Crystal; Symmetry; Case; Functional; Remark; Result
zircon-type hafnium orthosilicate; -; vacancy–nitrogen complex (V_O–N_O), charge +2, Cs symmetry, atom: the defect's N, with 1 Si and 2 Hf as neighbours; r2SCAN; -; "largest eigenvalue of the on-site force-constant matrix (all other atoms held fixed) 30.0 eV/Å²; intermediate principal value of the onsite force-constant tensor Φ_ii (all other atoms clamped) 12.0 eV/Å²; on-site force constant along the softest direction (all other atoms fixed) 7.30 eV/Å²"
aluminum; Fm-3m; iodine at an interstitial site, lowest-energy site, kick-out configuration with I on the Al site, I coordinated by 13 Al, host Al displaced from lattice sites, I referenced to I2 gas; r2SCAN+rVV10 on rescaled r2SCAN geometries; "not checked against measurements; the small cell strains the interstitial, raising its energy"; "dissolution energy neglecting zero-point vibrations 6.32 eV; impurity solution energy after r2SCAN zero-point correction 6.34 eV"
diamond cubic Si; Fd-3m; Au on Si's site next to interstitial vanadium (V, which isn't a vacancy), charge -1, spin 3/2, about C3v symmetry, nucleus: Si with 4 Si at 2.35 to 2.36 Å, 6.09 Å from the atom with the most spin, mean of 6 alike; DD-PBE0 on HSE06 geometries; "sensitive to the k-mesh; the isotropic part lacks core polarization"; "²⁹Si Fermi contact term 2.72 MHz; axial component b of the ²⁹Si hyperfine tensor (A∥ = a + 2b) 0.35 MHz"
SiH2I2 on the (111) face of fluorinated bixbyite Y2O3 with 3.1 bridging F/nm²; -; coverage 0.52 per nm², reacted: split into SiH2I (on O and Y) and I (on Y), 1 I-Si bond opened; ωB97M-V//r2SCAN+rVV10; "not checked against measurements; other products may be lower"; E_ads for reactive adsorption from the gas phase (negative if exothermic) -3.47 eV